Simulation summary

At the DFT-r2SCAN level, K$_{2}$Ag$_{2}$ZrTe$_{4}$ in #5 shows a cell parameter a of 6.470 Å, a lattice constant b of 14.75 Å and a c of 6.461 Å.
According to DFT-PBEsol, HfTaVC2 in R3m has a density of states N(E) averaged over approximately E$_{F}$ ± 0.4 eV of 0.430 states/eV per atom.
According to DFT-PBEsol, Ag2CdSiS3Se in Cm (remark: without LO-TO splitting) has a highest optical phonon frequency at Γ of 491 1/cm.
At the BEEF-vdW level, Mg$_{3}$Tl$_{4}$Al$_{2}$ in #12 shows a reflectivity R(λ = 589 nm) of 83.46 %, a RI at 589 nm of 1.573, an optical constant k at λ = 589 nm of 5.606, a RI at 193 nm of 0.188 and an optical constant k at λ = 193 nm of 1.681.
According to PET-OMat-S (machine-learned potential), selenium-site bismuth (site 1 of 3) in CdHg$_{4}$Se$_{3}$Te$_{2}$ in #5 (1 of 9 replaced) has an energy of substitution of 1.14 eV.
At the HLE16 level, the SrCuNiF$_{6}$(100) surface in #5 (film thickness 10.8 Å) shows a maximum local spin moment of 1.648 Bohr magnetons.
At the DFT-PBEsol level, a neutral Y vacancy in Y2MnIr4Si3 in P-4m2 (30-atom cell) (remark: not the ground state) shows a density of states N(E) averaged over approximately E$_{F}$ ± 0.4 eV of 0.590 states/eV per atom, a spin polarization P close to the Fermi level of -10.93 %, a net μ$_{spin}$ per cell of 6.344 Bohr magnetons and a maximum local spin moment of 2.176 Bohr magnetons.
According to DFT (LDA), a (010) thin film of LaNi$_{2}$Zn$_{5}$ (around 7 Å in thickness, indices relative to the ordered structure's axes) has a work function φ of 4.17 eV.
At the DFT-r2SCAN level, SnSi$_{7}$Ge$_{8}$ in #111 shows a cell parameter a of 5.610 Å and a c of 11.22 Å.
At the DFT-PBEsol level, a (100) thin film of Fe$_{2}$Pd$_{3}$Ni (film thickness ca. 12 Å, Miller indices {112} referred to the underlying tetragonal lattice) shows a cell parameter a of 3.772 Å, a lattice constant b of 5.260 Å, an average nearest-neighbor distance ⟨d$_{NN}$⟩ of 2.530 Å and a thickness t measured between outermost atomic centres of 10.43 Å.
At the optB88-vdW level, SrNi4O8 in R-3m (remark: doubtful: the cell's symmetry or starting geometry may have kept it from a lower structure) shows a density of states N(E) averaged over approximately E$_{F}$ ± 0.4 eV of 0.636 states/eV per atom and a maximum local spin moment of 0.932 Bohr magnetons.
At the DFT-PBEsol level, Sr2Cu in I4/mmm shows a bulk modulus K of 22 GPa.
According to HSEsol, the CdSnAsSb(010) surface in #9 (film thickness 9.0 Å) has an EA of 4.18 eV.
According to DFT (LDA), Ag3Cu2Al2 in R3m has a density of states N(E) averaged over approximately E$_{F}$ ± 0.2 eV of 0.295 states/eV per atom.
At the DFT-PBEsol level, BaLiCuAs2 in P4/nmm shows a density of states N(E) averaged over approximately E$_{F}$ ± 0.4 eV of 0.377 states/eV per atom.
According to MS-B86bl, Cs$_{2}$BaZnCdS$_{4}$ in #8 (remark: doubtful) has a reciprocal of the direction-averaged inverse hole effective mass of 1.161 m₀.